* Sc4S2TeSeCl4 (Cm): HSE06+D3 volume 25.6 Å³ per atom
* Sc3BiSeS5 (#11): r2SCAN volume 21.6 Å³ per atom